compound, system, functional, remark, surface density of contacts between the film's O and the electrode's Rh [per nm²], shortest O(film)–Rh(electrode) distance [angstrom], ⟨d⟩ of O(film)–Rh(electrode) contacts [angstrom], surface density of contacts between the film's Zr and the electrode's Rh [per nm²], shortest Zr(film)–Rh(electrode) distance [angstrom], ⟨d⟩ of Zr(film)–Rh(electrode) contacts [angstrom]
slab of Pca2_1 Hf0.5Zr0.5O2(111) in contact on both sides with the (111) surface of short-circuited rhodium electrodes, "6 cation planes thick, ordered alloy, fcc Rh strained to fit the film, abrupt single-domain model, polarization counted from cubic fluorite, with 1/2 O removed for each outermost cation at its top interface, polarized away from the top interface, at the interface that the polarization points away from", r2SCAN+rVV10, not checked against measurements, 6.6, 2.06, 2.19, 19.9, 2.68, 3.25